Calculations on RuAl in Pm-3m (0.2 at.% excess Ru) with PBEsol + dilute-defect thermodynamics (remark: the same calculation in r2SCAN missed its lab check on diffusion in compounds; a lower path may exist; uses lower magnetic states in which it wasn't relaxed) yield an effective Ea of diffusion by the divacancy mechanism at 300 °C, sum of formation and migration energies of 6.14 eV and an Ea = E_f + Em for diffusion by the Al interstitial mechanism at 300 °C, effective value of 6.40 eV. With RPBE + dilute-defect thermodynamics, we obtain for Mo3Al in Pm-3n, cubic (Al-rich by 0.2 at.%) (remark: the same calculation in r2SCAN missed its lab check on diffusion in compounds; a lower path may exist) an effective Ea of diffusion by the divacancy mechanism at 300 °C, sum of formation and migration energies of 7.99 eV. Calculations on Zr3Al in Pm-3m (0.2 at.% excess Al) with RPBE + dilute-defect thermodynamics (remark: the same calculation in r2SCAN missed its lab check on diffusion in compounds; a lower path may exist) yield an effective Ea of diffusion by the divacancy mechanism at 300 °C, sum of formation and migration energies of 6.00 eV. Calculations on TiSi2 in Fddd, orthorhombic (off-stoichiometric, +0.2 at.% Si, cell setting with c > b > a) with PBEsol + dilute-defect thermodynamics (remark: the same calculation in r2SCAN missed its lab check on diffusion in compounds; a lower path may exist) yield an effective Ea of diffusion by the divacancy mechanism at 300 °C, a direction, sum of formation and migration energies of 5.25 eV. Calculations on Al2Ti in Cmmm, orthorhombic (0.2 at.% off stoichiometry on the Ti-rich side, lattice constants a < b) with r2SCAN + dilute-defect thermodynamics (remark: this method missed its lab check on diffusion in compounds; a lower path may exist; uses lower magnetic states in which it wasn't relaxed) yield an effective activation energy for divacancy-mediated diffusion along the b axis at 300 °C (formation + migration) of 5.02 eV and an effective Arrhenius activation energy at 300 °C for interstitial diffusion of Ti along [010], defect formation included of 5.81 eV. With RPBE + dilute-defect thermodynamics, we obtain for NiAl in Pm-3m, cubic (Al-rich by 0.2 at.%) (remark: the same calculation in r2SCAN missed its lab check on diffusion in compounds; a lower path may exist) an effective Ea of diffusion by the divacancy mechanism at 300 °C, sum of formation and migration energies of 2.94 eV and an Ea = E_f + Em for diffusion by the Al interstitial mechanism at 300 °C, effective value of 4.71 eV. With RPBE + dilute-defect thermodynamics, we obtain for Ni2Si in Pnma (0.2 at.% excess Si) (remark: the same calculation in r2SCAN missed its lab check on diffusion in compounds; a lower path may exist) an effective activation energy for divacancy-mediated diffusion along the b axis at 300 °C (formation + migration) of 3.28 eV. With r2SCAN + dilute-defect thermodynamics, we obtain for OsSi in Pm-3m, cubic (Si-rich by 0.2 at.%) (remark: this method missed its lab check on diffusion in compounds; a lower path may exist; uses lower magnetic states in which it wasn't relaxed) an effective Ea of diffusion by the divacancy mechanism at 300 °C, sum of formation and migration energies of 4.71 eV and an Ea = E_f + Em for diffusion by the Os interstitial mechanism at 300 °C, effective value of 10.64 eV. Calculations on Al3Zr in Pm-3m, cubic (Zr-rich by 0.2 at.%) with PBEsol + dilute-defect thermodynamics (remark: the same calculation in r2SCAN missed its lab check on diffusion in compounds; a lower path may exist) yield an effective Ea of diffusion by the divacancy mechanism at 300 °C, sum of formation and migration energies of 4.24 eV.